Task: estimate the r²SCAN result for V$_{2}$Ce$_{3}$N$_{7}$ in I4/mmm.
Answer: density 7.20 g/cm³, energy above competing phases 57 meV/atom, cohesive energy 5.96 eV/atom and states at Fermi level 0.29 per eV per atom

Task: estimate the r2SCAN+rVV10 result for Ti$_{5}$Te$_{4}$ in I4/m.
Answer: shear modulus 27 GPa and Young's modulus 70 GPa

Task: estimate the r2SCAN+rVV10 result for NbBaNa$_{3}$O$_{5}$ in C2/m.
Answer: density 4.27 g/cm³, energy above competing phases 0 meV/atom and cohesive energy 5.21 eV/atom

Q: What does GGA-PBE give for hexagonal V$_{2}$N?
A: The volume is 10 Å³/atom.

Q: What does r2SCAN+rVV10 give for CoNi$_{2}$Se$_{3}$ in P6$_{3}$/mcm?
A: The largest atomic moment is 2.07 μB, the magnetisation is 0.08 T and the size of the spin polarisation at Fermi level is 13 %.

Q: What does r²SCAN give for TiV2Mo3B4 in Amm2?
A: The shear modulus is 207.9 GPa and the Young's modulus is 502 GPa.

Task: estimate the GGA-PBE result for SnNiTa in F-43m.
Answer: density 11.00 g/cm³, energy above competing phases 138 meV/atom, cohesive energy 5.42 eV/atom and states at Fermi level 0.91 per eV per atom

Q: What does GGA-PBE give for MnU$_{3}$Sb$_{5}$ in P6$_{3}$/mcm?
A: The density is 10.39 g/cm³, the energy above competing phases is -8 meV/atom, the cohesive energy is 4.27 eV/atom and the states at Fermi level is 1.81 per eV per atom.

Task: estimate the r²SCAN result for MgY$_{3}$B$_{5}$ in R-3m.
Answer: volume 15 Å³/atom

Q: What does r²SCAN give for EuSi in Cmcm?
A: The magnetic moment is 3.6 μB/atom.

Q: What does HSE give for Au$_{2}$Cs$_{4}$O in I4/mmm?
A: The computed band gap is 1.4 eV.

Task: estimate the r²SCAN result for Fe5CoP2 in P1.
Answer: formation energy -0.3 eV/atom

Task: estimate the GGA-PBE result for BeCo$_{3}$Mn$_{3}$B$_{2}$ in P-6.
Answer: formation energy -0.3 eV/atom

Q: What does r²SCAN give for TiBaO$_{3}$ in P4$_{1}$?
A: The density is 5.95 g/cm³, the energy above competing phases is -41 meV/atom and the cohesive energy is 6.46 eV/atom.
As measured, TiBaO3 (tetragonal, P4mm) has a density of 5.9988 g/cm³ (single crystal, 298 K).

Task: estimate the GGA-PBE result for Ba2InBSe5 in P2/m.
Answer: magnetic moment 0.0 μB/atom

Q: What does r²SCAN give for ScMn$_{2}$NaO$_{6}$ in P2$_{1}$/m?
A: The magnetic moment is 0.0 μB/atom.